Task: estimate the r2SCAN+D3(BJ) result for a sheet of In2S3 (indium sulfide) (space group Cm) (2 layers) (remark: doubtful).
Answer: effective mass of electrons 0.43 m₀

Task: estimate the HSE result for the HfGeSe (100) surface (space group P4/nmm) (11.1 Å film).
Answer: ionization energy 4.42 eV

Q: What does LDA give for a neutral lead-on-tellurium antisite (Pb_{Te}) (next to 3 Cd, 2 Pb and 1 Sn) in PbCdSnTe3 (lead cadmium tin telluride) (space group P1) (36-atom cell, from the pure elements) (remark: doubtful: it includes the strain energy of another functional's geometry)?
A: The E_form is 1.42 eV.

Q: What does N12-SX give for the (10-11) face of SrO (strontium oxide) (space group P63/mmc) (9.0 Å film)?
A: The E_vac − E_CBM is 2.06 eV.
In experiments on SrO (Fm-3m), the electron affinity is 1 eV.